{"compound": "Co2 Ni1 Pt1", "space_group": "#47", "method": "DFT-r2SCAN", "density of states within about 0.2 eV of the Fermi level [states/eV per atom]": 0.781, "mean Fermi velocity [10⁵ m/s]": 3.491, "spin polarisation near the Fermi level [%]": -63.26, "largest spin moment on one atom [μB]": 2.008}
{"compound": "Co4 Si4 V1 Zr1", "space_group": "#12", "system": "on the lattice of Co4HfZrSi4", "method": "DFT-PBE", "density of states within about 0.2 eV of the Fermi level [states/eV per atom]": 0.675, "spin polarisation near the Fermi level [%]": 20.17, "largest spin moment on one atom [μB]": 1.517}
{"compound": "Al3 Rh1 Ru2", "space_group": "#164", "method": "rev-vdW-DF2", "density of states within about 0.2 eV of the Fermi level [states/eV per atom]": 0.514}
{"compound": "HfTaPd2Si4", "space_group": "Pm", "method": "DFT-PBEsol", "density of states within about 0.2 eV of the Fermi level [states/eV per atom]": 0.314}
{"compound": "In1 O4 Sr1 V1", "space_group": "#107", "system": "at 7.5 GPa", "method": "DFT-r2SCAN", "remark": "doubtful: the cells may be in different spin or electronic states, so their differences needn't come from the stated change", "density of states within about 0.2 eV of the Fermi level [states/eV per atom]": 0.295}
{"compound": "Mo2SbS2", "space_group": "P21/m", "system": "-1% biaxial strain in the (001) plane", "method": "DFT-r2SCAN", "density of states within about 0.2 eV of the Fermi level [states/eV per atom]": 0.307}
{"compound": "B2 W0.5Mo0.5", "method": "DFT-PBE", "density of states within about 0.2 eV of the Fermi level [states/eV per atom]": 0.522, "mean Fermi velocity [10⁵ m/s]": 6.226, "Drude plasma energy (mean over directions) [eV]": 7.346, "resistivity times mean free path, ρλ (mean over directions) [10⁻¹⁶ Ω m²]": 7.321}
{"compound": "tungsten monophosphide", "space_group": "#186", "method": "DFT-r2SCAN", "density of states within about 0.2 eV of the Fermi level [states/eV per atom]": 0.621, "mean Fermi velocity [10⁵ m/s]": 4.828}
{"compound": "columbium", "method": "DFT-PBEsol", "density of states within about 0.2 eV of the Fermi level [states/eV per atom]": 1.528, "mean Fermi velocity [10⁵ m/s]": 5.546}
{"compound": "Cu3Ti-type Cu3Sn", "system": "+1.5% biaxial strain in the (001) plane, other dimensions held", "method": "DFT (LDA)", "density of states within about 0.2 eV of the Fermi level [states/eV per atom]": 0.261, "energy relative to the unstrained cell [meV/atom]": 5.324, "mean in-plane stress, positive in tension [GPa]": 4.464}
{"compound": "AuSn8Sb", "space_group": "C222", "system": "+1.5% biaxial strain in the (010) plane", "method": "BLYP", "remark": "doubtful: it relaxed to a cell whose proportions differ from the given one's by over 8%", "density of states within about 0.2 eV of the Fermi level [states/eV per atom]": 0.603, "energy relative to the unstrained cell [meV/atom]": 1.589, "mean in-plane stress, positive in tension [GPa]": 0.503}
{"compound": "hcp Ag", "space_group": "P63/mmc", "system": "-0.75% biaxial strain in the (0001) plane", "method": "SCC-DFTB (tight binding)", "density of states within about 0.2 eV of the Fermi level [states/eV per atom]": 0.346, "mean Fermi velocity [10⁵ m/s]": 11.42, "energy relative to the unstrained cell [meV/atom]": 0.901, "mean in-plane stress, positive in tension [GPa]": -1.031}
{"compound": "In2GaTe2Se", "space_group": "Immm", "system": "+3% uniaxial strain along [010]", "method": "DFT-r2SCAN", "density of states within about 0.2 eV of the Fermi level [states/eV per atom]": 0.340, "energy relative to the unstrained cell [meV/atom]": 4.203, "uniaxial stress, positive in tension [GPa]": 1.569}
{"compound": "L12-ordered Fe3Pt", "system": "-2.4% biaxial strain in the (001) plane", "measured": "unstrained Fe3Pt (Cu3Au type, Pm-3m): ordered moment = 2.7 μB (for Fe, 4.2 K, atomically ordered)", "method": "WC", "density of states within about 0.2 eV of the Fermi level [states/eV per atom]": 1.069, "mean Fermi velocity [10⁵ m/s]": 3.219, "spin polarisation near the Fermi level [%]": -51.66, "largest spin moment on one atom [μB]": 2.686}
{"compound": "ordered Ta0.5Nb0.5N", "space_group": "#25", "system": "+4.5% shear strain between [100] and [001]", "method": "DFT-PBEsol", "density of states within about 0.2 eV of the Fermi level [states/eV per atom]": 0.073, "energy relative to the unstrained cell [meV/atom]": 16.58, "shear stress [GPa]": 11.04}
{"compound": "Cr3Se4", "system": "sheet, +2% uniaxial strain along a shortest lattice vector", "method": "DFT (LDA)", "density of states within about 0.2 eV of the Fermi level [states/eV per atom]": 0.466, "spin polarisation near the Fermi level [%]": 90.49, "largest spin moment on one atom [μB]": 3.841, "energy relative to the unstrained cell [meV/atom]": 2.071, "uniaxial stress, positive in tension [N/m]": 2.199}